Computed values

We ran LAK on r2SCAN geometries on an In atom (bonded to 6 O; 2.68 Å from the defect) at interstitial H (charge +1; as a hydroxyl; nearest metals In at 2.6 Å, In at 2.7 Å, In at 3.0 Å, In at 3.1 Å and In at 3.1 Å) in a-In-Zn-O (cation ratio In:Zn = 2:1) (remark: such values missed their lab check, which had only other elements; a learned potential made the glass; includes a lasting rearrangement of the glass; the sign means little, as η is near 1) and found that its quadrupole coupling C_Q of ¹¹⁵In is 250 MHz.
We ran LAK on r2SCAN geometries on an In atom (bonded to 7 O at 2.10 to 2.43 Å) in a-In-Ga-O (cation ratio In:Ga = 2:1) (quenched, defect-free, sample ID 4) (remark: such values missed their lab check, which had only other elements; a learned potential made the glass; the sign means little, as η is near 1) and found that its quadrupole coupling C_Q of ¹¹⁵In is -222 MHz.
When an In atom (bonded to 5 O; 3.95 Å from the defect) at an O vacancy with one H 6.8 Å away (charge +1; as H on metal; the missing O was bonded to 2 In, 1 Ga and 1 Zn; the metals nearest to the vacant site are Zn at 1.9 Å, In at 1.9 Å, Ga at 2.3 Å, In at 2.5 Å and In at 3.4 Å) in amorphous In-Ga-Zn-O (In:Ga:Zn = 3:2:1) is calculated with r²SCAN (remark: such values missed their lab check, which had only other elements; a learned potential made the glass; includes a lasting rearrangement of the glass), the quadrupole coupling C_Q of ¹¹⁵In is -159 MHz and the field-gradient asymmetry η is 0.49.
We ran r²SCAN on an In atom (with a share of the trapped electrons; neighbours O at 2.15, 2.19, 2.25, 2.29 and 2.37 Å; nearest metal Zn at 2.88 Å; 2.88 Å from the defect) at interstitial H (charge -1; as a hydroxyl; nearest metals Zn at 2.5 Å, In at 2.7 Å, In at 2.9 Å, In at 2.9 Å and In at 3.1 Å) in a-In-Zn-O (cation ratio In:Zn = 5:1) (remark: such values missed their lab check, which had only other elements; a learned potential made the glass; it may ionize in a larger cell; metals trap two of the electrons, and in HSE06 such forms are almost never as stable as charge +1; includes a lasting rearrangement of the glass) and found that its quadrupole coupling C_Q of ¹¹⁵In is -160 MHz and its field-gradient asymmetry η is 0.50.
When an In atom (bonded to 6 O; 3.51 Å from the defect) at an O vacancy holding one H (charge +1; as H on metal; the missing O was bonded to 4 In; nearest metals In at 2.3 Å, In at 2.4 Å, In at 2.5 Å, In at 2.6 Å and In at 3.5 Å) in amorphous In2O3 is calculated with LAK on r2SCAN geometries (remark: such values missed their lab check, which had only other elements; a learned potential made the glass), the quadrupole coupling C_Q of ¹¹⁵In is -167 MHz.
We ran r2SCAN with semicore states on an In atom (bonded to 6 O at 2.07 to 2.48 Å) in amorphous In-Ga-Zn-O (In:Ga:Zn = 4:1:1) (quenched, defect-free, sample ID 5) (remark: such values missed their lab check, which had only other elements; a learned potential made the glass) and found that its quadrupole coupling C_Q of ¹¹⁵In is -168 MHz.
We ran r²SCAN on an In atom (neighbours O at 2.14, 2.17, 2.25, 2.25 and 2.28 Å; H at 1.84 Å; nearest metal Ga at 3.02 Å; 1.84 Å from the defect) at an O vacancy holding two H (charge +2; as one H on metal and a hydroxyl; the missing O was bonded to 4 In; nearest metals In at 2.1 Å, In at 2.5 Å, In at 2.6 Å, In at 3.1 Å and In at 3.7 Å) in amorphous In-Ga-Zn oxide (In:Ga:Zn = 3:1:1) (remark: such values missed their lab check, which had only other elements; a learned potential made the glass) and found that its quadrupole coupling C_Q of ¹¹⁵In is -189 MHz and its field-gradient asymmetry η is 0.37.